Calculated properties

DD-RSH-CAM predicts that KBSiS$_{4}$ in I-4, #82 has a computed bandgap energy of 5.23 eV.
DFT (LDA) gives MnPb$_{2}$ in I4/mcm, #140 (strained +4.5% in shear between [110] and [001]) a total magnetic moment per atom of 0.00 μB per atom.
hybrid DFT (HSE06) predicts that Rh4ZnGe2 in P4/mmm (remark: doubtful: it includes the strain energy of another functional's geometry) has a heat of formation of -0.69 eV per atom.
SCAN0 predicts that Mg$_{2}$ZnS$_{3}$ in Cc, #9 has a computed bandgap energy of 5.11 eV.
DFT-PBEsol predicts that K2CaIBr3 in Cm (+1% uniaxial strain along [010]) has a frequency of the lowest Γ-point optical mode (negative values denote imaginary frequencies) of 40.72 cm-1, an average high-frequency dielectric constant of 3.152 and a long-wavelength refractive index n$_{∞}$ averaged over polarisation directions of 1.775.
DFT (LDA) predicts that ordered GeS₀.₅Te₀.₅Se in Cm has a mean atomic volume of 28.3 Å³ per atom.
DFT (r2SCAN) predicts that MgSc$_{3}$Ag$_{2}$ in P4/mmm, #123 (in the MgSc$_{3}$Pd$_{2}$ lattice) has an average nearest-neighbour interatomic distance of 2.906 Å and an average Ag-site bond length (14 nearest neighbors) of 3.113 Å.
mBJ predicts that AgZn2GaS4 in I-42m has an effective mass of electrons of 0.27 m₀.
DFT-PBEsol gives HfSc3Ni2 in Fmm2 (remark: without LO-TO splitting) a highest-frequency Γ mode without LO–TO splitting of 222 cm-1.
DFT-PBEsol gives Ag$_{2}$Si in P4/nmm, #129 (remark: without LO-TO splitting) a highest-frequency Γ mode without LO–TO splitting of 299 cm-1.
DFT-PBEsol gives BaSrNb2O6 in Fm-3m (at 7.5 GPa) a computed bandgap energy of 0.00 eV.
hybrid DFT (HSE06) gives aluminum thiophosphate in I-4, #82 (-3% biaxial strain in (001), no Poisson relaxation) a computed bandgap energy of 3.35 eV.
DFT-PBEsol gives ZnYAl$_{4}$ in Immm, #71 a bulk resistivity at room temperature of 18.3 μΩ·cm.
DFT-PBEsol gives Nb$_{3}$W$_{2}$Mo in P2/m, #10 a mean atomic volume of 16.4 Å³ per atom.
r²SCAN+SOC gives Y$_{2}$ScCu in P4mm, #99 a mean atomic volume of 25.0 Å³ per atom.
DFT-PBEsol gives LiSn$_{2}$Cl$_{5}$ in P1, #1 (remark: doubtful) a directionally averaged hole effective mass (harmonic mean) of 1.058 m₀.
DFT-PBEsol gives YLu3Sb2Se2 in Cm (on the lattice of YLu3Sb2Te2) a computed bandgap energy of 0.00 eV.
DFT-PBEsol predicts that ZrTaSi2 in Pmc21 has a heat of formation of -0.74 eV per atom.
r²SCAN+D4 predicts that InGa$_{2}$AlSb$_{4}$ in Amm2, #38 (remark: doubtful: it includes the strain energy of another functional's geometry) has a heat of formation of -0.20 eV per atom.
PET-OMat-S (machine-learned potential) predicts that Nb2Zn in I4/mmm has a second-order elastic constant C$_{44}$ of 64.11 GPa, a ν$_{H}$ of 0.332, a polycrystalline longitudinal elastic wave velocity v$_{l}$ of 5.182 km/s, a transverse wave speed c$_{T}$ in a polycrystalline solid of 2.596 km/s and an elastic Debye temperature θ$_{D}$ of 336.1 K.
MACE-MPA-0 (machine-learned potential) predicts that RuRh$_{3}$Al$_{4}$ in P4/mmm, #123 (in the RuCo$_{3}$Al$_{4}$ lattice) (remark: without LO-TO splitting) has a highest-frequency Γ mode without LO–TO splitting of 469 cm-1.
GLLB-SC predicts that AlBN2 in Pmc21 (-1.2% biaxial strain in the (100) plane) has a computed smallest direct gap of 7.105 eV.
DFT (r2SCAN) gives S1 Se1 Sn3 Te1 in C2, No. 5 (remark: doubtful: the cells may differ in a second way, such as a distortion that only some of them made, so their differences needn't come from the stated change) a highest Γ-point phonon frequency of the simulation cell of 189.4 cm-1.
hybrid DFT (HSE06) predicts that ZrTi$_{2}$CuCd$_{2}$ in I4/mmm, #139 (in the ZrTi$_{2}$CuIn$_{2}$ lattice) has a computed bandgap energy of 0.00 eV.
r²SCAN+D3(BJ) gives Si$_{3}$GeTe$_{4}$I$_{4}$ in P1, #1 (-2.25% biaxial strain in (010), no Poisson relaxation) (remark: without LO-TO splitting) a highest-frequency Γ mode without LO–TO splitting of 490 cm-1.
DFT-PBEsol gives V$_{2}$WO$_{8}$ in Cm, #8 a directionally averaged hole effective mass (harmonic mean) of 1.843 m₀, a VRH shear modulus G of 53.04 GPa, an E$_{Hill}$ of 136.1 GPa, a ν$_{H}$ of 0.283, a polycrystalline longitudinal elastic wave velocity v$_{l}$ of 5.994 km/s and a transverse wave speed c$_{T}$ in a polycrystalline solid of 3.298 km/s.
DFT (LDA) gives Zn$_{3}$TeN$_{4}$ in I-42m, #121 a mean atomic volume of 12.3 Å³ per atom.
DFT (LDA) predicts that BaAuGa$_{3}$ in I4mm, #107 has a near-Fermi-level density of states (DOS, window half-width ≈ 0.2 eV) of 0.416 states/eV per atom.
DFT (r2SCAN) gives BaPdO$_{3}$ in P6$_{3}$mc, #186 (+2.4% [11-20] uniaxial strain, lateral dimensions fixed) a strain-induced change in total energy of 3.133 meV/atom and a uniaxial stress (tension positive) of 2.672 GPa.
N12 gives B$_{3}$AlN$_{3}$As in Cm, #8 a heat of formation of -0.54 eV per atom.
MS1 gives ScZr$_{4}$TaSi$_{4}$ in P4/m, #83 a heat of formation of -0.76 eV per atom.
DFT-PBEsol predicts that BiSbGeO$_{5}$ in Cm, #8 (under uniaxial strain of +0.8% in the [001] direction) has a mean atomic volume of 14.4 Å³ per atom.